Relaxed structures from a DFT study of a neutral Sb atom on Si's site in clean Si(001)-2×1

They can include metastable forms and reference structures, such as a clean host or a free molecule. Learned potentials proposed many of the starting structures, and made any amorphous part.

A slab (H32SbSi223, net moment 1 μB), relaxed in r2SCAN+rVV10 with the first 64 atoms held:
256
Lattice="15.3748 0 0 0 15.3748 0 0 0 32.5" pbc="T T F"
H 1.133 1.922 6
H 2.711 1.922 6
H 4.977 1.922 6
H 6.554 1.922 6
H 8.82 1.922 6
H 10.398 1.922 6
H 12.664 1.922 6
H 14.242 1.922 6
H 1.133 5.766 6
H 2.711 5.766 6
H 4.977 5.766 6
H 6.554 5.766 6
H 8.82 5.766 6
H 10.398 5.766 6
H 12.664 5.766 6
H 14.242 5.766 6
H 1.133 9.609 6
H 2.711 9.609 6
H 4.977 9.609 6
H 6.554 9.609 6
H 8.82 9.609 6
H 10.398 9.609 6
H 12.664 9.609 6
H 14.242 9.609 6
H 1.133 13.453 6
H 2.711 13.453 6
H 4.977 13.453 6
H 6.554 13.453 6
H 8.82 13.453 6
H 10.398 13.453 6
H 12.664 13.453 6
H 14.242 13.453 6
Si 0 1.922 6.968
Si 3.844 1.922 6.968
Si 7.687 1.922 6.968
Si 11.531 1.922 6.968
Si 0 5.766 6.968
Si 3.844 5.766 6.968
Si 7.687 5.766 6.968
Si 11.531 5.766 6.968
Si 0 9.609 6.968
Si 3.844 9.609 6.968
Si 7.687 9.609 6.968
Si 11.531 9.609 6.968
Si 0 13.453 6.968
Si 3.844 13.453 6.968
Si 7.687 13.453 6.968
Si 11.531 13.453 6.968
Si 0 0 8.327
Si 3.844 0 8.327
Si 7.687 0 8.327
Si 11.531 0 8.327
Si 0 3.844 8.327
Si 3.844 3.844 8.327
Si 7.687 3.844 8.327
Si 11.531 3.844 8.327
Si 0 7.687 8.327
Si 3.844 7.687 8.327
Si 7.687 7.687 8.327
Si 11.531 7.687 8.327
Si 0 11.531 8.327
Si 3.844 11.531 8.327
Si 7.687 11.531 8.327
Si 11.531 11.531 8.327
Si 1.922 0 9.681
Si 5.766 0 9.688
Si 9.609 0 9.681
Si 13.453 0.001 9.687
Si 1.922 3.844 9.681
Si 5.765 3.844 9.688
Si 9.609 3.844 9.681
Si 13.453 3.844 9.688
Si 1.922 7.688 9.681
Si 5.766 7.687 9.688
Si 9.609 7.687 9.681
Si 13.453 7.687 9.688
Si 1.922 11.531 9.681
Si 5.765 11.531 9.688
Si 9.609 11.531 9.681
Si 13.453 11.53 9.687
Si 1.922 1.922 11.036
Si 5.766 1.922 11.049
Si 9.609 1.922 11.036
Si 13.453 1.922 11.05
Si 1.922 5.766 11.036
Si 5.766 5.766 11.049
Si 9.609 5.766 11.036
Si 13.453 5.766 11.049
Si 1.922 9.609 11.036
Si 5.765 9.609 11.049
Si 9.609 9.609 11.036
Si 13.453 9.609 11.05
Si 1.922 13.453 11.036
Si 5.766 13.453 11.049
Si 9.609 13.453 11.036
Si 13.453 13.453 11.047
Si 0.008 1.921 12.402
Si 3.836 1.922 12.401
Si 7.695 1.921 12.401
Si 11.523 1.922 12.402
Si 0.008 5.766 12.402
Si 3.836 5.766 12.401
Si 7.695 5.766 12.401
Si 11.523 5.766 12.402
Si 0.008 9.609 12.402
Si 3.836 9.61 12.401
Si 7.695 9.609 12.401
Si 11.523 9.61 12.402
Si 0.006 13.453 12.399
Si 3.836 13.453 12.401
Si 7.695 13.453 12.401
Si 11.525 13.453 12.399
Si 3.829 0 13.76
Si 7.696 -0.001 13.761
Si 11.518 -0.001 13.759
Si 0.015 3.844 13.761
Si 3.834 3.844 13.761
Si 7.704 3.843 13.76
Si 11.523 3.844 13.762
Si 0.008 7.687 13.762
Si 3.827 7.688 13.76
Si 7.697 7.687 13.761
Si 11.516 7.687 13.761
Si 0.013 11.532 13.759
Si 3.835 11.532 13.761
Si 7.703 11.531 13.76
Si 11.523 11.533 13.759
Si 0.008 15.373 13.759
Si 13.45 -0.001 15.095
Si 1.926 3.843 15.146
Si 5.771 3.841 15.092
Si 9.613 3.843 15.146
Si 13.458 3.843 15.096
Si 1.918 7.688 15.146
Si 5.76 7.69 15.092
Si 9.605 7.688 15.146
Si 13.448 7.688 15.096
Si 1.924 11.535 15.142
Si 5.77 11.533 15.095
Si 9.614 11.535 15.142
Si 13.456 11.532 15.095
Si 1.917 15.371 15.142
Si 5.761 15.373 15.095
Si 9.607 15.371 15.142
Si 5.767 1.921 16.442
Si 13.455 1.921 16.445
Si 5.765 5.765 16.437
Si 13.453 5.765 16.443
Si 5.765 9.61 16.442
Si 13.45 9.61 16.444
Si 5.766 13.453 16.447
Si 13.453 13.453 16.444
Si 1.916 1.917 16.51
Si 9.617 1.917 16.51
Si 1.919 5.766 16.517
Si 9.612 5.766 16.516
Si 1.914 9.614 16.51
Si 9.615 9.614 16.51
Si 1.923 13.453 16.518
Si 9.608 13.453 16.518
Si 3.876 1.907 17.829
Si 7.658 1.907 17.829
Si 11.572 1.918 17.839
Si 15.338 1.921 17.842
Si 3.885 5.765 17.834
Si 7.646 5.766 17.834
Si 11.57 5.766 17.841
Si 15.335 5.765 17.841
Si 3.873 9.624 17.829
Si 7.656 9.624 17.829
Si 11.567 9.611 17.842
Si 15.333 9.613 17.839
Si 3.882 13.452 17.844
Si 7.649 13.454 17.844
Si 11.568 13.453 17.838
Si 15.338 13.454 17.838
Si 7.657 -0.001 19.208
Si 3.85 3.833 19.179
Si 7.643 3.834 19.179
Si 11.573 3.842 19.195
Si 15.299 3.844 19.202
Si 3.889 7.698 19.179
Si 7.681 7.698 19.179
Si 11.606 7.687 19.202
Si 15.332 7.689 19.195
Si 3.874 11.532 19.209
Si 7.611 11.534 19.206
Si 11.563 11.534 19.199
Si 15.297 11.534 19.199
Si 3.921 15.372 19.206
Si 11.608 15.372 19.199
Si 15.342 15.372 19.2
Si 9.599 3.838 20.449
Si 1.932 7.692 20.448
Si 9.584 11.536 20.448
Si 1.948 15.37 20.446
Si 9.639 -0.001 20.451
Si 1.892 3.836 20.46
Si 9.638 7.694 20.46
Si 1.892 11.531 20.45
Si 5.741 3.702 20.589
Si 5.79 7.83 20.589
Si 13.428 3.842 20.674
Si 13.477 7.69 20.673
Si 5.738 11.544 20.68
Si 13.425 11.539 20.667
Si 5.795 15.361 20.68
Si 13.481 15.368 20.667
Si 1.917 1.911 21.783
Si 9.618 1.921 21.779
Si 1.88 5.77 21.773
Si 9.65 5.761 21.774
Si 1.912 9.608 21.779
Si 9.615 9.618 21.782
Si 1.922 13.451 21.782
Si 9.609 13.454 21.784
Si 5.77 1.887 22.109
Si 13.452 1.913 22.063
Si 13.452 5.766 22.073
Si 5.762 9.644 22.11
Si 13.452 9.619 22.063
Si 5.767 13.453 22.089
Si 13.452 13.454 22.076
Sb 5.766 5.766 22.156
Si 3.718 1.819 23.327
Si 11.432 1.811 23.309
Si 0.097 2.007 23.309
Si 7.821 2.022 23.324
Si 0.087 5.666 23.325
Si 11.443 5.867 23.328
Si 3.71 9.508 23.322
Si 11.433 9.525 23.309
Si 0.096 9.722 23.309
Si 7.815 9.713 23.328
Si 0.107 13.349 23.315
Si 7.799 13.339 23.323
Si 3.733 13.566 23.321
Si 11.424 13.561 23.317
Si 8.004 5.629 23.458
Si 3.528 5.902 23.456
Si 2.847 11.545 24.045
Si 8.683 15.36 24.048
Si 2.79 3.806 24.117
Si 10.586 3.832 24.077
Si 0.944 7.702 24.076
Si 8.741 7.726 24.119
Si 10.546 11.541 24.055
Si 0.989 15.367 24.054
Si 3.209 0 24.781
Si 10.9 0.002 24.766
Si 0.564 3.825 24.769
Si 10.969 7.709 24.774
Si 0.629 11.532 24.763
Si 8.326 11.531 24.783
Si 8.38 3.771 24.868
Si 3.151 7.761 24.867

A slab (H32SbSi223, net moment 1 μB), relaxed in r2SCAN+rVV10 with the first 64 atoms held:
256
Lattice="15.3748 0 0 0 15.3748 0 0 0 32.5" pbc="T T F"
H 1.133 1.922 6
H 2.711 1.922 6
H 4.977 1.922 6
H 6.554 1.922 6
H 8.82 1.922 6
H 10.398 1.922 6
H 12.664 1.922 6
H 14.242 1.922 6
H 1.133 5.766 6
H 2.711 5.766 6
H 4.977 5.766 6
H 6.554 5.766 6
H 8.82 5.766 6
H 10.398 5.766 6
H 12.664 5.766 6
H 14.242 5.766 6
H 1.133 9.609 6
H 2.711 9.609 6
H 4.977 9.609 6
H 6.554 9.609 6
H 8.82 9.609 6
H 10.398 9.609 6
H 12.664 9.609 6
H 14.242 9.609 6
H 1.133 13.453 6
H 2.711 13.453 6
H 4.977 13.453 6
H 6.554 13.453 6
H 8.82 13.453 6
H 10.398 13.453 6
H 12.664 13.453 6
H 14.242 13.453 6
Si 0 1.922 6.968
Si 3.844 1.922 6.968
Si 7.687 1.922 6.968
Si 11.531 1.922 6.968
Si 0 5.766 6.968
Si 3.844 5.766 6.968
Si 7.687 5.766 6.968
Si 11.531 5.766 6.968
Si 0 9.609 6.968
Si 3.844 9.609 6.968
Si 7.687 9.609 6.968
Si 11.531 9.609 6.968
Si 0 13.453 6.968
Si 3.844 13.453 6.968
Si 7.687 13.453 6.968
Si 11.531 13.453 6.968
Si 0 0 8.327
Si 3.844 0 8.327
Si 7.687 0 8.327
Si 11.531 0 8.327
Si 0 3.844 8.327
Si 3.844 3.844 8.327
Si 7.687 3.844 8.327
Si 11.531 3.844 8.327
Si 0 7.687 8.327
Si 3.844 7.687 8.327
Si 7.687 7.687 8.327
Si 11.531 7.687 8.327
Si 0 11.531 8.327
Si 3.844 11.531 8.327
Si 7.687 11.531 8.327
Si 11.531 11.531 8.327
Si 1.922 0 9.681
Si 5.766 0 9.688
Si 9.609 0 9.68
Si 13.453 0 9.685
Si 1.922 3.843 9.681
Si 5.765 3.843 9.688
Si 9.609 3.843 9.681
Si 13.453 3.843 9.688
Si 1.922 7.687 9.681
Si 5.766 7.687 9.688
Si 9.609 7.687 9.681
Si 13.453 7.687 9.688
Si 1.922 11.532 9.681
Si 5.765 11.532 9.688
Si 9.609 11.532 9.681
Si 13.453 11.532 9.688
Si 1.922 1.921 11.037
Si 5.766 1.921 11.05
Si 9.609 1.921 11.037
Si 13.453 1.919 11.047
Si 1.921 5.765 11.036
Si 5.765 5.765 11.049
Si 9.61 5.765 11.036
Si 13.453 5.766 11.049
Si 1.921 9.61 11.036
Si 5.765 9.609 11.049
Si 9.61 9.61 11.036
Si 13.453 9.609 11.049
Si 1.922 13.453 11.037
Si 5.766 13.454 11.05
Si 9.609 13.454 11.037
Si 13.453 13.455 11.047
Si 0.006 1.918 12.4
Si 3.836 1.92 12.402
Si 7.695 1.919 12.402
Si 11.525 1.919 12.4
Si 0.007 5.765 12.402
Si 3.835 5.764 12.401
Si 7.696 5.764 12.401
Si 11.524 5.765 12.402
Si 0.007 9.61 12.402
Si 3.835 9.611 12.401
Si 7.696 9.61 12.401
Si 11.524 9.61 12.402
Si 0.007 13.456 12.4
Si 3.836 13.455 12.402
Si 7.695 13.455 12.402
Si 11.525 13.457 12.4
Si 0.009 0 13.765
Si 3.828 0 13.764
Si 7.696 0 13.765
Si 11.516 0 13.764
Si 0.011 3.84 13.757
Si 3.834 3.842 13.761
Si 7.704 3.842 13.759
Si 11.527 3.84 13.757
Si 0.007 7.687 13.761
Si 3.825 7.688 13.758
Si 7.699 7.687 13.759
Si 11.518 7.688 13.76
Si 0.011 11.534 13.757
Si 3.834 11.533 13.761
Si 7.704 11.532 13.759
Si 11.527 11.535 13.757
Si 5.761 0 15.099
Si 13.449 0 15.098
Si 1.92 3.834 15.139
Si 5.77 3.838 15.093
Si 9.618 3.833 15.138
Si 13.457 3.841 15.097
Si 1.917 7.688 15.145
Si 5.76 7.687 15.088
Si 9.607 7.687 15.145
Si 13.448 7.687 15.098
Si 1.92 11.541 15.139
Si 5.77 11.537 15.093
Si 9.619 11.541 15.138
Si 13.457 11.533 15.097
Si 1.919 0 15.151
Si 9.605 0 15.151
Si 5.765 1.921 16.45
Si 13.454 1.921 16.448
Si 5.765 5.765 16.434
Si 13.452 5.764 16.445
Si 5.765 9.609 16.434
Si 13.452 9.611 16.446
Si 5.765 13.454 16.449
Si 13.454 13.454 16.447
Si 1.921 1.921 16.522
Si 9.61 1.921 16.522
Si 1.905 5.755 16.504
Si 9.625 5.755 16.502
Si 1.905 9.62 16.503
Si 9.625 9.62 16.502
Si 1.921 13.453 16.523
Si 9.61 13.453 16.522
Si 3.883 1.919 17.847
Si 7.649 1.918 17.846
Si 11.57 1.921 17.844
Si 15.337 1.921 17.845
Si 3.87 5.729 17.814
Si 7.66 5.73 17.812
Si 11.572 5.763 17.846
Si 15.333 5.762 17.845
Si 3.87 9.646 17.814
Si 7.661 9.645 17.812
Si 11.571 9.612 17.846
Si 15.333 9.613 17.845
Si 3.883 13.456 17.846
Si 7.648 13.457 17.846
Si 11.571 13.454 17.844
Si 15.337 13.454 17.845
Si 3.771 7.687 19.094
Si 7.805 7.687 19.09
Si 3.921 0 19.212
Si 7.655 0 19.213
Si 11.609 0 19.203
Si 15.343 0 19.204
Si 3.869 3.836 19.216
Si 7.616 3.837 19.213
Si 11.569 3.842 19.205
Si 15.296 3.842 19.206
Si 11.622 7.687 19.204
Si 15.322 7.688 19.2
Si 3.87 11.538 19.216
Si 7.616 11.538 19.213
Si 11.569 11.533 19.205
Si 15.296 11.534 19.206
Si 1.947 0 20.453
Si 9.639 0 20.453
Si 1.889 3.838 20.458
Si 9.589 3.837 20.451
Si 1.904 7.687 20.47
Si 9.672 7.687 20.478
Si 1.89 11.537 20.457
Si 9.589 11.538 20.451
Si 5.794 0 20.686
Si 13.481 0 20.671
Si 5.737 3.804 20.681
Si 13.426 3.843 20.68
Sb 5.797 7.687 20.711
Si 13.479 7.688 20.683
Si 13.426 11.533 20.68
Si 5.737 11.571 20.682
Si 1.921 1.917 21.788
Si 9.612 1.92 21.785
Si 9.605 5.75 21.791
Si 1.921 5.756 21.789
Si 1.921 9.618 21.787
Si 9.605 9.625 21.789
Si 1.922 13.457 21.788
Si 9.611 13.455 21.788
Si 5.766 1.904 22.102
Si 13.454 1.917 22.075
Si 13.454 5.765 22.081
Si 13.454 9.611 22.08
Si 5.767 13.471 22.103
Si 13.454 13.459 22.075
Si 5.756 5.595 22.234
Si 5.756 9.779 22.234
Si 3.725 1.816 23.332
Si 11.428 1.813 23.315
Si 0.104 2.019 23.318
Si 7.808 2.024 23.329
Si 0.108 5.662 23.326
Si 11.423 5.861 23.321
Si 11.422 9.517 23.319
Si 0.109 9.712 23.325
Si 7.807 13.347 23.332
Si 0.104 13.356 23.317
Si 3.726 13.561 23.332
Si 11.43 13.565 23.317
Si 7.836 5.628 23.376
Si 3.69 5.854 23.37
Si 3.689 9.523 23.369
Si 7.837 9.744 23.375
Si 0.987 0 24.057
Si 2.822 3.822 24.089
Si 10.561 3.832 24.066
Si 0.976 7.686 24.073
Si 8.664 7.686 24.087
Si 10.561 11.546 24.065
Si 2.822 11.556 24.088
Si 8.687 15.373 24.056
Si 3.206 0.002 24.784
Si 10.906 0.003 24.771
Si 0.599 3.834 24.776
Si 8.351 3.811 24.818
Si 3.198 7.689 24.813
Si 10.894 7.69 24.754
Si 0.598 11.54 24.776
Si 8.351 11.56 24.82

A slab (H32SbSi223, net moment 1 μB), relaxed in r2SCAN+rVV10 with the first 64 atoms held:
256
Lattice="15.3748 0 0 0 15.3748 0 0 0 32.5" pbc="T T F"
H 1.133 1.922 6
H 2.711 1.922 6
H 4.977 1.922 6
H 6.554 1.922 6
H 8.82 1.922 6
H 10.398 1.922 6
H 12.664 1.922 6
H 14.242 1.922 6
H 1.133 5.766 6
H 2.711 5.766 6
H 4.977 5.766 6
H 6.554 5.766 6
H 8.82 5.766 6
H 10.398 5.766 6
H 12.664 5.766 6
H 14.242 5.766 6
H 1.133 9.609 6
H 2.711 9.609 6
H 4.977 9.609 6
H 6.554 9.609 6
H 8.82 9.609 6
H 10.398 9.609 6
H 12.664 9.609 6
H 14.242 9.609 6
H 1.133 13.453 6
H 2.711 13.453 6
H 4.977 13.453 6
H 6.554 13.453 6
H 8.82 13.453 6
H 10.398 13.453 6
H 12.664 13.453 6
H 14.242 13.453 6
Si 0 1.922 6.968
Si 3.844 1.922 6.968
Si 7.687 1.922 6.968
Si 11.531 1.922 6.968
Si 0 5.766 6.968
Si 3.844 5.766 6.968
Si 7.687 5.766 6.968
Si 11.531 5.766 6.968
Si 0 9.609 6.968
Si 3.844 9.609 6.968
Si 7.687 9.609 6.968
Si 11.531 9.609 6.968
Si 0 13.453 6.968
Si 3.844 13.453 6.968
Si 7.687 13.453 6.968
Si 11.531 13.453 6.968
Si 0 0 8.327
Si 3.844 0 8.327
Si 7.687 0 8.327
Si 11.531 0 8.327
Si 0 3.844 8.327
Si 3.844 3.844 8.327
Si 7.687 3.844 8.327
Si 11.531 3.844 8.327
Si 0 7.687 8.327
Si 3.844 7.687 8.327
Si 7.687 7.687 8.327
Si 11.531 7.687 8.327
Si 0 11.531 8.327
Si 3.844 11.531 8.327
Si 7.687 11.531 8.327
Si 11.531 11.531 8.327
Si 5.766 -0.001 9.689
Si 9.609 -0.002 9.681
Si 1.921 3.843 9.681
Si 5.765 3.842 9.688
Si 9.609 3.842 9.681
Si 13.453 3.843 9.688
Si 1.922 7.688 9.681
Si 5.766 7.689 9.688
Si 9.61 7.689 9.681
Si 13.453 7.688 9.688
Si 1.921 11.534 9.679
Si 5.766 11.532 9.689
Si 9.609 11.532 9.681
Si 13.454 11.534 9.687
Si 1.921 15.372 9.679
Si 13.454 15.372 9.687
Si 1.917 1.918 11.032
Si 9.61 1.92 11.036
Si 13.458 1.918 11.046
Si 1.919 5.766 11.035
Si 5.763 5.766 11.048
Si 9.612 5.766 11.034
Si 13.456 5.766 11.049
Si 1.917 9.613 11.032
Si 9.61 9.611 11.036
Si 13.458 9.613 11.046
Si 1.922 13.453 11.039
Si 9.61 13.453 11.039
Si 5.765 1.921 11.05
Si 5.765 9.611 11.05
Si 5.765 13.453 11.053
Si 13.454 13.453 11.053
Si 0.008 1.918 12.405
Si 3.829 1.912 12.395
Si 7.696 1.917 12.403
Si 11.529 1.912 12.395
Si 0.008 5.766 12.406
Si 3.833 5.766 12.401
Si 7.696 5.766 12.396
Si 11.525 5.765 12.4
Si 0.008 9.612 12.405
Si 3.829 9.62 12.395
Si 7.695 9.614 12.403
Si 11.529 9.62 12.395
Si 0.009 13.453 12.406
Si 3.836 13.453 12.406
Si 7.696 13.453 12.406
Si 11.523 13.453 12.406
Si 3.817 3.833 13.747
Si 11.54 3.834 13.748
Si 3.81 7.699 13.747
Si 11.533 7.698 13.746
Si 3.825 -0.001 13.767
Si 7.696 -0.001 13.769
Si 11.518 -0.001 13.766
Si 0.016 3.841 13.763
Si 7.704 3.845 13.755
Si 0.01 7.689 13.764
Si 7.697 7.685 13.756
Si 0.016 11.532 13.766
Si 3.832 11.533 13.768
Si 7.704 11.532 13.768
Si 11.525 11.533 13.767
Si 0.01 15.373 13.767
Si 5.756 3.809 15.068
Si 9.628 3.81 15.123
Si 13.462 3.839 15.102
Si 5.746 7.722 15.069
Si 9.621 7.722 15.123
Si 13.452 7.692 15.101
Si 5.77 11.535 15.1
Si 13.459 11.534 15.102
Si 5.76 15.371 15.101
Si 13.45 15.372 15.102
Si 1.922 3.839 15.155
Si 1.915 7.692 15.155
Si 1.924 11.533 15.155
Si 9.614 11.535 15.153
Si 1.917 15.372 15.155
Si 9.607 15.371 15.152
Si 5.605 5.765 16.34
Si 9.768 5.766 16.417
Si 13.472 5.766 16.445
Si 1.918 1.919 16.527
Si 5.756 1.915 16.457
Si 9.619 1.914 16.531
Si 13.456 1.918 16.451
Si 1.902 5.765 16.522
Si 1.918 9.612 16.527
Si 5.756 9.617 16.458
Si 9.619 9.617 16.531
Si 13.456 9.612 16.452
Si 1.92 13.453 16.53
Si 5.764 13.452 16.457
Si 9.612 13.453 16.531
Si 13.454 13.453 16.454
Si 7.649 1.877 17.842
Si 7.649 9.654 17.842
Si 3.875 1.915 17.854
Si 11.577 1.913 17.853
Si 15.336 1.919 17.853
Si 3.84 5.765 17.868
Sb 7.646 5.767 17.863
Si 11.616 5.766 17.87
Si 15.335 5.766 17.858
Si 3.875 9.617 17.854
Si 11.577 9.618 17.853
Si 15.335 9.611 17.853
Si 3.881 13.452 17.852
Si 7.65 13.453 17.851
Si 11.572 13.453 17.853
Si 15.335 13.453 17.853
Si 15.339 -0.001 19.215
Si 3.874 3.833 19.216
Si 11.573 3.832 19.213
Si 15.295 3.84 19.213
Si 3.92 7.698 19.213
Si 11.615 7.699 19.215
Si 15.34 7.691 19.214
Si 3.875 11.535 19.219
Si 11.566 11.535 19.217
Si 15.293 11.532 19.213
Si 7.611 11.551 19.227
Si 3.921 15.37 19.217
Si 7.655 15.355 19.227
Si 11.609 15.371 19.218
Si 7.615 3.678 19.341
Si 7.662 7.855 19.343
Si 1.947 -0.001 20.456
Si 9.639 -0.001 20.466
Si 1.892 3.841 20.46
Si 9.621 3.831 20.501
Si 1.947 7.689 20.459
Si 9.673 7.706 20.507
Si 1.891 11.533 20.457
Si 9.589 11.536 20.467
Si 13.48 -0.001 20.69
Si 5.702 3.825 20.733
Si 13.428 3.84 20.693
Si 5.759 7.705 20.731
Si 13.484 7.69 20.694
Si 5.732 11.535 20.695
Si 13.425 11.532 20.689
Si 5.789 15.371 20.695
Si 1.924 1.918 21.791
Si 9.623 1.904 21.82
Si 1.923 5.766 21.786
Si 9.603 5.768 21.81
Si 1.923 9.612 21.79
Si 9.619 9.634 21.825
Si 1.919 13.453 21.79
Si 9.609 13.455 21.798
Si 5.758 1.9 22.122
Si 13.45 1.918 22.095
Si 5.769 5.766 22.11
Si 13.45 5.764 22.09
Si 5.755 9.629 22.121
Si 13.45 9.613 22.095
Si 5.764 13.453 22.101
Si 13.447 13.452 22.091
Si 3.721 1.805 23.345
Si 0.11 2.025 23.325
Si 7.802 2.019 23.341
Si 0.11 5.662 23.321
Si 7.801 5.661 23.344
Si 3.726 5.869 23.331
Si 11.421 5.864 23.333
Si 3.72 9.512 23.344
Si 0.11 9.715 23.326
Si 7.797 9.718 23.346
Si 0.104 13.349 23.324
Si 7.8 13.347 23.334
Si 3.725 13.557 23.332
Si 11.418 13.554 23.329
Si 11.43 1.809 23.351
Si 11.432 9.511 23.354
Si 2.852 3.84 24.067
Si 10.55 3.837 24.069
Si 0.987 7.688 24.061
Si 8.672 7.691 24.069
Si 2.84 11.537 24.073
Si 10.547 11.533 24.074
Si 0.983 15.372 24.064
Si 8.677 15.368 24.072
Si 0.63 3.845 24.773
Si 8.329 3.839 24.787
Si 3.206 7.686 24.786
Si 10.893 7.683 24.78
Si 0.618 11.534 24.779
Si 8.323 11.536 24.794
Si 3.199 15.366 24.794
Si 10.897 15.362 24.792
